DFT results

[PBEsol+D3(BJ)] CaZnO₂ [Pnma] (remark: doubtful): hole effective mass (harmonic mean over directions) = 1.338 m0
[PBEsol+D3(BJ)] BaMgTe₂ [R3m]: hole effective mass (harmonic mean over directions) = 0.250 m0, shear modulus (VRH average) = 23.08 GPa, Young's modulus E in the Hill approximation = 59.12 GPa, C11 = 64.98 GPa, C12 = 32.95 GPa
[BLYP] SrHgF₄ [P4/mmm]: hole effective mass (harmonic mean over directions) = 2.250 m0
[SCAN] ordered SnS₀.₅Te₀.₂₅Se₀.₂₅ [Pm]: hole effective mass (harmonic mean over directions) = 0.320 m0
[r2SCAN] AuGaS2 [I-42d]: hole effective mass (harmonic mean over directions) = 0.204 m0
[LDA] Sc₃In₃GaN₇ [R3m]: hole effective mass (harmonic mean over directions) = 0.455 m0
[EV93] AlNbO₄ [F4̄3m] (remark: doubtful): hole effective mass (harmonic mean over directions) = 2.385 m0
[PBEsol] AgHfVO5 [C2/c] (remark: doubtful): hole effective mass (harmonic mean over directions) = 5.224 m0